Compound, System, Functional, Remark, Ionization energy [eV]
ScSbSe2Te, atomically thin sheet, LDA, doubtful, 5.28